Within HSE06 on r²SCAN geometries, an O atom (bonded to 3 In; 2.80 Å from the defect) at interstitial H (charge -1; as a hydroxyl; nearest metals Zn at 2.3 Å, Zn at 2.4 Å, In at 2.6 Å, Ga at 2.6 Å and Ga at 2.7 Å) in In-Ga-Zn oxide (amorphous, 2:3:1 metal atomic ratio) (remark: such values missed their lab check; a learned potential made the glass; metals trap two of the electrons, and in HSE06 such forms are almost never as stable as charge +1; includes a lasting rearrangement of the glass) is found to have an electric quadrupole coupling constant C_Q of the O-17 nucleus of 5.11 MHz.
Within r²SCAN+rVV10, the band of the twist of CH2 bonded to C and N (mixed with the rock of CH3 bonded to C; one mode per cell) at the reacting site after the step O-SiMe3* + SiH2(NEt2)2 → O-SiH2(NEt2)* + SiMe3(NEt2) (earlier: SiMe3(NMe2) binds at O-H and loses NMe2 as HNMe2) on Q³ α-cristobalite SiO2(101) surface (4.9 SiOH nm⁻²) (1.6 nm² supercell) (remark: the product may have lower forms) is found to have a fraction of the band's vibrational character from the assigned motion of 76 %.
Within r²SCAN+rVV10, the reaction AsH2C(CH3)3(g) + CH3* → AsHC(CH3)3* + CH4(g) (exchange with a surface group; the molecule's H atom bonds to the surface group's C atom, and the rest of the molecule stays on the surface) at a surface In atom on otherwise clean InP(111)A-2×2 (a neighbouring P bears H, 1.80 nm² cell) (remark: not checked against measurements) is found to have an E_a from the adsorbed state of 0.90 eV, an energy of the transition state above the separated reactants of 0.06 eV and a backward barrier from the adsorbed products of 1.51 eV.
Within harmonic transition-state theory on r²SCAN+rVV10//rev-vdW-DF2, the reaction Al(CH3CH(CH2)CH3)(Cp)* → Al(CH3CH(CH2)CH3)* + (Cp)* on Al-terminated NiAl(100) (remark: the same calculation in rev-vdW-DF2 missed its lab check on barriers; no saddle, as the path falls straight to the products) is found to have a 300 °C reverse rate constant per site at unit coverages, log10(k/s⁻¹) of 2.3.
Within PBEsol, aluminum on Ru sites in the RuAl(110) / Si-terminated 3C-SiC(111) coincidence interface (Γ = 1/1.64 nm⁻² (antisite atoms), 13:20 surface-cell registry, azimuthal rotation 16.1°, SiC strained 0.8% and -1.3%) (remark: not checked against measurements; an idealized interface, with no sites tried inside the SiC) is found to have a lowest segregation energy, referenced to a substitutional site in bulk RuAl (negative values favour segregation) of -0.40 eV.
Al on Ti's site next to a vacancy of O in rutile TiO2 (P42/mnm) (charge +1, atom: Al with 5 O at 1.77 to 1.88 Å, part of the defect) was studied in PBEsol ΔSCF on r²SCAN geometries (remark: such values missed their lab check, which had only other elements), where its Al 2p binding energy minus that of aluminum substituting for titanium in charge state -1 equals -0.12 eV.
The reaction O-H* + (O)2AlMe* → (O)3Al* + CH4 (later ligand exchange; following O-H* + AlMe3 → O-AlMe2* + CH4 and then O-H* + O-AlMe2* → (O)2AlMe* + CH4; the grafted Al is bonded to two O and one OH of the surface) on hydroxylated α-Al2O3(0001) with 15.3 bridging OH/nm² (surface cell area 1.37 nm²) was studied in r²SCAN+rVV10, where its ΔZPE‡ equals -0.11 eV and its zero-point energy correction to the reaction energy to the separated products equals -0.04 eV.
Within PW6B95-D3(BJ)//ωB97X-D3(BJ), the reactant complex for gas-phase oxidative addition of Si2H6 to RhCl3 to give Rh(SiH3)2Cl3 (multiplicity = 1) (remark: not checked against measurements; a ground state's spin is unsure) is found to have a ΔH(298 K) relative to separated reactants of -82.9 kJ/mol.
Within r²SCAN molecular dynamics, one impact of a neutral 25 eV Ar atom on initially clean W(110) carrying 14.2 O per square nanometre (normal incidence (θ = 0°), target point 0.1 Å from the highest W atom, passing 1.59 Å from O 1.2 Å above the top and 1.61 Å from O 1.2 Å above the top, slab held at 0 K, depth below the uppermost host atom (negative values above it)) (remark: one trajectory, not a mean) is found to have a kinetic energy (KE) of the bombarding particle after 1.2 fs of 25.03 eV, a kinetic energy (KE) of the bombarding particle after 7.1 fs of 24.88 eV, a kinetic energy (KE) of the bombarding particle after 13 fs of 23.67 eV, a kinetic energy (KE) of the bombarding particle after 19.1 fs of 18.86 eV, a kinetic energy (KE) of the bombarding particle after 27.2 fs of 5.63 eV and a kinetic energy (KE) of the bombarding particle after 30.4 fs of 0.73 eV.
Within HSE06 on r²SCAN geometries, an In atom (neighbours O at 2.12, 2.12, 2.50, 2.58 and 2.65 Å; H at 2.02 Å; nearest metal Ga at 3.03 Å; 1.86 Å from the defect) with the most spin in its sphere at an O vacancy holding one H (charge 0; as H on metal; the missing O was bonded to 1 In, 1 Ga and 1 Zn; nearest metals In at 1.9 Å, Ga at 1.9 Å, Zn at 2.3 Å, Ga at 3.5 Å and Ga at 3.7 Å) in In-Ga-Zn oxide (amorphous, 1:4:1 metal atomic ratio) (remark: a learned potential made the glass; it may ionize in a larger cell; this form is never the stable one in HSE06) is found to have an atomic s spin population ρ_s in the PAW sphere of 0.217 electrons, a p component of the local spin magnetization in the PAW sphere of 0.035 electrons and an on-site d spin population (PAW sphere) of -0.001 electrons.
A surface Co atom (bonded to H and 9 Co, and to Al of the adsorbate; level with the adsorbate-free surface's top heavy atom) beside the adsorbed product of the step AlHMe2 → AlMe2* + H* on clean Co(0001) surface (surface coverage 1.19 nm⁻²) was studied in RPBE ΔSCF on r²SCAN+rVV10 geometries (remark: its lab check passed, but had no case like this; its calibration, in a metal, may not carry over; the product may have lower forms; about the mean of a spin-split line), where its Co 2p3/2 core-level binding energy relative to E_F (calibrated against one experimental peak) equals 778.20 eV.
Within HSE06, an O atom (bonded to 2 Al at 1.76 to 1.78 Å and 1 Ga at 1.85 Å; 2.0 Å from the defect's centre; 0.5 Å into the amorphous Al2O3 from the interface) at an O vacancy (charge +2; 1.9 Å into the amorphous Al2O3 from the interface) in a stack of a-Al2O3/a-InGa3Zn2O8 stack (remark: one small model of the interface) is found to have an oxygen partial atomic charge (IAO scheme, ground state) of -0.87 e.
gaseous TaHCl2 (name: dichlorohydridotantalum) was studied in binary-encounter-Bethe (BEB) theory on G0W0 levels//ωB97X-D3(BJ) (remark: not checked against measurements), where its total electron impact ionisation cross-section at 8 eV equals 0.00620 Å², its total electron impact ionisation cross-section at 10 eV equals 0.355 Å², its total electron impact ionisation cross-section at 12 eV equals 0.789 Å², its total electron impact ionisation cross-section at 15 eV equals 2.58 Å², its total electron impact ionisation cross-section at 20 eV equals 5.80 Å² and its total electron impact ionisation cross-section at 30 eV equals 9.61 Å².
The band of the bend of CH bonded to two C (mixed with the C-C stretch of CH bonded to two C; bend of CH bonded to two C and Si; the 4th highest in wavenumber of 7 such; one mode per cell) at the reacting site after the step Si-H* + CoCp2 → Si-C5H5* + CoH(C5H5) on Si(100)-(2×1):H with one H bonded to each Si of every dimer (1.2 nm² supercell) was studied in r²SCAN+rVV10 (remark: the product may have lower forms), where its fraction of the band's vibrational character from the assigned motion equals 41 %.
The yttrium–magnesium complex (Y_Hf–Mg_Hf) in monoclinic HfO2 (charge 0, spin 1/2, about C1 symmetry, nucleus: Y with 7 O at 2.16 to 2.39 Å, part of the defect, 3.23 Å from the atom with the most spin) was studied in PBEsol on HSE06 geometries (remark: the isotropic part lacks core polarization), where its A_iso(⁸⁹Y) equals -0.25 MHz and its anisotropic ⁸⁹Y hyperfine parameter b (A∥ = a + 2b) equals -0.72 MHz.
Within PBE0-D3(BJ)//ωB97X-D3(BJ), the entrance-channel complex of the gas-phase Si(CH3)4 + O → Si(CH2)(CH3)3 + OH abstraction (triplet state) (remark: not checked against measurements) is found to have a ΔH(298 K) relative to separated reactants of -2.5 kJ/mol.